According to r²SCAN+rVV10, glassy Ge<sub>15</sub>Se<sub>39</sub>Te<sub>46</sub> (remark: a learned potential made the glass; its conductivities tend to be high) has a Cahill minimum lattice thermal conductivity at 300 K of 0.23 W m⁻¹ K⁻¹, a Cahill-Pohl minimum thermal conductivity at high temperature of 0.24 W m⁻¹ K⁻¹, a longitudinal sound velocity of 2.13 km/s and a v<sub>T</sub> of 1.15 km/s.
According to r²SCAN+rVV10, glassy (PbO)<sub>0.493</sub>(SiO<sub>2</sub>)<sub>0.507</sub> (remark: a learned potential made the glass) has a Cahill minimum lattice thermal conductivity at 300 K of 0.54 W m⁻¹ K⁻¹, a Cahill-Pohl minimum thermal conductivity at high temperature of 0.56 W m⁻¹ K⁻¹, a longitudinal sound velocity of 3.10 km/s and a v<sub>T</sub> of 1.68 km/s.
At the r²SCAN+rVV10 level, glassy As<sub>29</sub>Ge<sub>19</sub>Se<sub>41</sub>Si<sub>11</sub> (remark: a learned potential made the glass; its conductivities tend to be high) shows a Cahill minimum lattice thermal conductivity at 300 K of 0.34 W m⁻¹ K⁻¹, a Cahill-Pohl minimum thermal conductivity at high temperature of 0.35 W m⁻¹ K⁻¹, a longitudinal sound velocity of 2.72 km/s and a v<sub>T</sub> of 1.52 km/s.
According to r²SCAN+rVV10, amorphous Si56Al30B14 oxide (remark: a learned potential made the glass) has a Cahill minimum lattice thermal conductivity at 300 K of 1.1 W m⁻¹ K⁻¹, a Cahill-Pohl minimum thermal conductivity at high temperature of 1.3 W m⁻¹ K⁻¹, a longitudinal sound velocity of 6.03 km/s and a v<sub>T</sub> of 3.54 km/s.